Calculated properties

We ran r2SCAN on andalusite-type Al2GeO5 and found that its average volume of aluminum atoms by Bader partitioning is 3.4 Å^3, its average volume of germanium atoms by Bader partitioning is 7.4 Å^3 and its average volume of oxygen atoms by Bader partitioning is 14.7 Å^3.